First-principles data

orthorhombic YNbN2 (Pnma), (102)-oriented surface / r2SCAN meta-GGA / E_vac − E_F 2.3 eV
Ti2Zn2Al (P4/m), (130) surface / r2SCAN meta-GGA / E_vac − E_F 3.9 eV
cubic K3Pt4In4 (I-43m), (100)-oriented surface / r2SCAN meta-GGA / E_vac − E_F 3.8 eV
orthorhombic Nb3B4 (Immm), (112)-oriented surface / r2SCAN meta-GGA / E_vac − E_F 4.3 eV [lab value: Nb3B4 (Immm): work function = 3.88 eV (extrapolated to 0 K from linear high-temperature dependence)]
RaSrAuSi3 (Fmmm), (110) surface / r2SCAN meta-GGA / E_vac − E_F 2.8 eV
hexagonal Ca2La3Ge3 (P63/mcm), (0001)-oriented surface / r2SCAN meta-GGA / E_vac − E_F 2.3 eV
tetragonal Sc5Si4 (P41212), (101)-oriented surface / r2SCAN meta-GGA / E_vac − E_F 4.2 eV
rhombohedral Ta6Nb (R-3), (14-50)-oriented surface / r2SCAN meta-GGA / E_vac − E_F 4.8 eV
rhombohedral Pr2Ir3Al (R-3m), (01-15)-oriented surface / r2SCAN meta-GGA / E_vac − E_F 3.2 eV
tetragonal Pd15AgSn4 (P4/mmm), (115)-oriented surface / r2SCAN meta-GGA / E_vac − E_F 4.8 eV
monoclinic TiOF (P21/c), (011)-oriented surface / r2SCAN meta-GGA / E_vac − E_F 3.9 eV
orthorhombic HfTiIr (Imma), (103)-oriented surface / r2SCAN meta-GGA / E_vac − E_F 3.9 eV
BaPd3Ag2 (P6/mmm), (10-10) surface / r2SCAN meta-GGA / E_vac − E_F 2.7 eV
tetragonal NbNi12Ga3 (P4/mmm), (112)-oriented surface / r2SCAN meta-GGA / E_vac − E_F 4.6 eV
hexagonal Nb5Si3B (P63/mcm), (10-10)-oriented surface / DFT (PBEsol) / E_vac − E_F 4.7 eV
orthorhombic ScC (Pnma), (001)-oriented surface / r2SCAN meta-GGA / E_vac − E_F 3.5 eV
LaPd2Al2 (P4/nmm), (112) surface / r2SCAN meta-GGA / E_vac − E_F 3.7 eV
LaPt2Zn4 (P42/mnm), (301) surface / r2SCAN meta-GGA / E_vac − E_F 3.6 eV
LaTi2Ir2 (I4/mmm), (001) surface / r2SCAN meta-GGA / E_vac − E_F 2.8 eV
orthorhombic Mo2RuB2 (Pnnm), (221)-oriented surface / r2SCAN meta-GGA / E_vac − E_F 4.8 eV
LiNi4O5 (C2/m), (001) surface / r2SCAN meta-GGA / E_vac − E_F 4.2 eV
tetragonal SrInBi2 (P4/nmm), (102)-oriented surface / r2SCAN+rVV10 / E_vac − E_F 3.6 eV
orthorhombic Mn2Ga3 (Cmmm), (170)-oriented surface / r2SCAN meta-GGA / E_vac − E_F 4.5 eV
orthorhombic Ba5Rh14B10 (Fmmm), (117)-oriented surface / r2SCAN meta-GGA / E_vac − E_F 2.5 eV